Computed values

CdY2Ag (space group P4/mmm), +2.4% biaxial strain in the (001) plane by WC (remark: without LO-TO splitting) → highest zone-center phonon 154 cm⁻¹
Zr2SnPtSe8 (space group P3m1, #156), +1% biaxial strain in the (0001) plane by rVV10 (remark: without LO-TO splitting) → highest zone-center phonon 236 cm⁻¹